When tetragonal SrCaSn2O6 in P4/mmm, #123 is calculated with DFT-PBE, the calculated electronic band gap is 1.61 eV.
We ran DFT-PBEsol on Mg3CdGe2Si2N8 in P1 and found that its calculated electronic band gap is 2.45 eV.